Calculated properties

Q: What does r2SCAN give for hexagonal Be2HZr (P-6m2, no. 187)?
A: The volume per atom is 10.2 Å3/atom.

Q: What does r2SCAN give for tetragonal B2CPt2Sr (I4/mmm, no. 139)?
A: The volume per atom is 13.4 Å3/atom.

Q: What does PBEsol give for FrUTaO6 (P21)?
A: The volume per atom is 17.4 Å3/atom.

Task: estimate the r2SCAN result for LiSi2P3 (Cc).
Answer: volume per atom 18.9 Å3/atom